Computed values

1T-PtS2 in P-3m1, P on S's site by r2SCAN+rVV10 with HSE06 band edges -> transition level above valence band (0/-1) 0.29 eV, transition level below conduction band (0/-1) 0.93 eV
Ba5NbTa3O15 in P-3m1, random alloy by r2SCAN -> energy of formation -3.29 eV/atom
Y₅AgTe₄ in I4/m, (101) slab, outermost layer Y, subsurface Te, Y and Ag by r2SCAN+rVV10 -> work function 3.19 eV
Mn3ZnC in Pm-3m, neutral C vacancy, C-rich by r2SCAN -> unrelaxed formation energy 1.05 eV, change of net moment 1.5 μB
BaSrO2 in R-3m, N on O's site by r2SCAN with HSE06 band edges -> unpaired electrons (charge +3) 0.00, unpaired electrons (charge +2) 1, unpaired electrons (charge +1) 2, unpaired electrons (charge 0) 1, unpaired electrons (charge -1) 0.00
Ge2SiS4 in P21/c, (010) surface, ending in S over 2 S, from the bulk band edges by r2SCAN+rVV10 -> ionization energy 6.16 eV
AuRuF₆ in R3̄, (112̄0) slab, outermost layer F, subsurface F, F and AuRu by r2SCAN -> surface energy 0.15 J/m2
CaFe2(P2O7)2 in P-1, (001) surface, ending in half a plane of CaFe over O by r2SCAN+U -> filled surface states above valence top 0.67 eV, empty surface states below conduction bottom 0.24 eV, tensile surface stress averaged over directions 0.5 N/m
HgZn₂Te₃ in Cc, Te_Hg center by r2SCAN+rVV10 with HSE06 band edges -> transition level above valence band (+2/+1) 0.08 eV, transition level below conduction band (+2/+1) 1.36 eV, transition level above valence band (+1/0) 0.40 eV, transition level below conduction band (+1/0) 1.04 eV, transition level above valence band (0/-1) 1.09 eV, transition level below conduction band (0/-1) 0.35 eV
RbTaOBr₄ in C2 by r2SCAN+rVV10 -> calculated least direct gap 2.59 eV, calculated band gap with spin-orbit coupling 2.38 eV
HfZrO4 in Pc, Sr on Hf's site next to W on Hf's site, an ordered alloy by r2SCAN (remark: some electrons of Sr_Hf–W_Hf(-5) may be the host's own; Sr_Hf–W_Hf(-5) may not be converged) -> metastable transition level above valence band (-4/-5) 4.27 eV
RbAuSe in Cmcm by r2SCAN+rVV10 with HSE06 band edges -> n type limit below conduction band 0.97 eV
Ca2RhCuGa in Imm2, (011) surface, ending in Ca over Cu and, on the other side, ending in Ca over Rh by r2SCAN -> mean surface energy 0.96 J/m², mean tensile surface stress averaged over directions 1.1 N/m
MoCoP in Pnma, (210) slab, outermost layer P, subsurface Mo by r2SCAN -> outer atoms move out from slab middle (P) 0.01 Å
Ba₂HfTiO₆ in P4mm, V_Ti center by r2SCAN with HSE06 band edges (remark: further charges may be stable) -> transition level above valence band (+2/+1) 0.30 eV, transition level below conduction band (+2/+1) 3.75 eV, transition level above valence band (+1/0) 0.92 eV, transition level below conduction band (+1/0) 3.14 eV, transition level above valence band (0/-4) 1.30 eV, transition level below conduction band (0/-4) 2.75 eV
NiPd4Al in Cmmm, (110) surface, ending in half a plane of Pd over Ni by r2SCAN -> work function 4.52 eV
rutile SnO2 in P42/mnm, Al on Sn's site next to N on O's site by r2SCAN -> binding energy (positive if they attract) (Al_Sn(-1) + N_O(0) → Al_Sn–N_O(-1)) 0.07 eV
Pu₃IBr₇ in Cm by r2SCAN+rVV10 -> energy of formation -1.81 eV/atom
β-Si3N4 in P63/m, B on Si's site next to C on N's site by HSE06 -> transition level above valence band (+2/+1) 0.14 eV, transition level below conduction band (+2/+1) 5.63 eV, transition level above valence band (+1/0) 1.16 eV, transition level below conduction band (+1/0) 4.62 eV, transition level above valence band (0/-1) 1.68 eV, transition level below conduction band (0/-1) 4.09 eV
SrTeO₄ in Pbcn, self-localized hole by r2SCAN -> trapping energy 1.05 eV, level above valence band 2.58 eV, distortion energy 1.53 eV
Ba₇Al₄Sb₉ in Pmmn, (110) slab, outermost layer half a plane of Sb, subsurface Ba by r2SCAN+rVV10 -> tensile surface stress averaged over directions 0.6 N/m
V₂O₅ in Pnma, N_O center, 4c lattice site at (0.07, 0.25, 0.54) in reduced coordinates by r2SCAN+rVV10 with HSE06 band edges (remark: further charges may be stable) -> emission width at 300 K (hole capture at charge -1) 0.57 eV
Y₂ScInS₆ in R3, F_S center, 9b (0.04 0.35 0.77), allowed μi giving the lowest defect E_form by r2SCAN with HSE06 band edges -> formation energy with Fermi level in mid gap 0.43 eV
RuSi in C2/m, (001) surface, ending in Si over Ru by r2SCAN -> tensile surface stress averaged over directions 2.6 N/m
CuMgVO₄ in Cmcm by r2SCAN -> nearest neighbours (V–O) 1.70 Å, nearest neighbours (Cu–O) 1.93 Å, nearest neighbours (Mg–O) 2.09 Å
YAl₃N₄ in Cm, Al_Y center by r2SCAN with HSE06 band edges (remark: Its formation energy is below zero at every Fermi level, so either the crystal takes up this defect in bulk, or a competing phase that would limit it isn't listed) -> transition level above valence band (+1/0) 0.50 eV, transition level below conduction band (+1/0) 3.21 eV
NiₓSn₁₋ₓO (x = 0.938) in Fm3̄m, configurationally random alloy by r2SCAN+U -> energy of formation -1.15 eV/atom
Ag₃Ga₂AlSe₆ in I4̄, (110) slab, outermost layer 3 Se, subsurface Ag₃GaAl₂ and, on the other side, outermost layer 3 Se, subsurface Ag₃Ga₃ by r2SCAN -> mean surface energy 0.37 J/m², mean tensile surface stress averaged over directions 0.7 N/m
YSeF in P21/m, S on F's site, site 2e at 1.02 0.25 0.55 by r2SCAN with HSE06 band edges -> transition level above valence band (0/-1) 0.86 eV, transition level below conduction band (0/-1) 2.19 eV
Ag2Ga2SeS3 in C2, interstitial H by HSE06 -> transition level above valence band (+1/-1) 1.77 eV, transition level below conduction band (+1/-1) 0.26 eV
Ca3Cu2O5 in Immm, (110) surface, ending in half a plane of O over Ca3Cu2O3 by r2SCAN -> moment within spheres of topmost atoms (Cu) 0.35 μB
CaTe2O5 in P21/c, La on Ca's site by r2SCAN with HSE06 band edges -> unpaired electrons (charge +1) 0.00, unpaired electrons (charge 0) 1, unpaired electrons (charge -1) 0.00